formula & case & functional & remark & transition level above valence band of ZnO (+2/0) [eV] \\
\hline
O vacancy with added NH near the interface of amorphous Al2O3 on ZnO(11-20) & 0.5 Å from interface 1 on the amorphous Al$_{2}$O$_{3}$ side & HISS & one site in one model; its depth differs with its charge; the same calculation in HSE06 missed its lab check & 1.77 \\